Task: estimate the HSE06-D3(BJ)//r2SCAN+rVV10 result for the reaction SiH3CH3(g) → SiH2CH3* + H* (dissociative adsorption) at the two atoms of one dimer (bare Si and bare Si) on bare Si(001)-2×1 surface with one Ge atom occupying the closest equivalent top-layer position that has no bond to the site (2.36 nm² cell) (remark: r2SCAN+rVV10 missed its lab check on barriers).
Answer: activation barrier relative to the adsorbed state 0.40 eV, ETS − E(separated reactants) -0.38 eV, barrier for the reverse reaction 2.02 eV and overall activation energy, largest rise from any state to a later one 0.40 eV

Task: estimate the r2SCAN ΔSCF on r2SCAN+rVV10 geometries result for a C atom (bonded to 3 H and Al; one of 2 alike) of intact adsorbed AlMe3 on bare AlN (10-10) substrate (coverage 1.08 per nm²) (remark: not checked against measurements; at best metastable, as a reacted form is lower).
Answer: C 1s core-electron binding energy shift (ΔCEBE) relative to C attached to 3 H and Al in an isolated Al(CH3)3 molecule -1.54 eV, initial-state C 1s CLS (ref.: C bonded to 3 H and Al in gas-phase TMA, AlMe3) -0.33 eV and final-state (screening) part of the C 1s shift (relative to C bonded to 3 H and Al in gaseous AlMe3) -1.21 eV

Q: What does RPBE-D3//r2SCAN+rVV10 give for AlMe2Cl adsorbed on hydroxylated monoclinic HfO2(-111), with 2.3 terminal OH, 2.3 bridging OH and 2.3 H2O per nm² (coverage 0.76 per nm², intact) (remark: not checked against measurements; a bond of the surface opens)?
A: The adsorption energy referenced to half a gas-phase [AlMe2Cl]2 molecule is -1.21 eV.

Task: estimate the transition-state theory on optB88-vdW//r2SCAN+rVV10 result for the reaction HfCl4 → HfCl3* + Cl* at a full inhibitor layer of acetylacetone (enol) (bound by Hacac → C5H7O2* + ½ H2; 2.7 per nm²), less one molecule per cell, on Co (0001), bare (1.47 nm² cell, gas at 10 Pa) (remark: not checked against measurements; from a constrained structure, not a true saddle; the product can fall back, so it assumes a further step that takes 1 s; with estimated vibrations).
Answer: log10 of net reaction events per site per second at 150 °C, disregarding competing reactions -4.4, log10 of net reaction events per site per second at 250 °C, disregarding competing reactions -3.3 and log10 of net reaction events per site per second at 350 °C, disregarding competing reactions -2.6

Task: estimate the HSE06 + Boltzmann transport with a constant mean free path result for ScCo2Si2 (I4/mmm, tetragonal) (r2SCAN structure) (remark: the same calculation in r2SCAN missed its lab check; a component's sign depends on the scattering that is assumed).
Answer: ordinary low-field Hall coefficient RH for B ∥ a at 295 K (negative for electrons) 3.37 ×10⁻¹⁰ m³/C, low-field ordinary Hall coefficient RH at 295 K for B ∥ c 0.336 ×10⁻¹⁰ m³/C and ordinary Hall coefficient R0 in the weak-field limit at 295 K, averaged over directions (negative for electron-like carriers) 2.36 ×10⁻¹⁰ m³/C

Task: estimate the r2SCAN+rVV10 result for ferroelectric Pca21-phase Hf0.75Zr0.25O2 with uncompensated V_O (1.56% of O sites) (stress-free, one quasi-random Hf24Zr8O63 cell, lowest unconstrained path found for polarization reversal in 32 formula units).
Answer: volume per cation at the transition state 32.90 Å3 and calculated VBM–CBM gap (at the transition state) 1.99 eV

Task: estimate the HSE result for wurtzite AlN alloyed with Ga at 16.7% of the cation sites (stress-free, one quasi-random Al40Ga8N48 cell) (remark: this method missed its lab check).
Answer: calculated VBM–CBM gap (counting any defect levels) 5.15 eV

Task: estimate the DD-r2SCAN result for P on In's site in zinc-blende InP (F-43m) (in its lowest form at each charge).
Answer: V_rel (q = 0) -11.5 Å3, rate of change of formation energy with (001) in-plane biaxial tensile strain at charge 0 46 meV/%, lowest slope of formation energy vs. tensile strain among defect orientations, uniaxial stress along [110], charge 0 -9 meV/% and rate of change of the formation energy with uniaxial-stress tensile strain along [110], q = 0, highest value over orientations 55 meV/%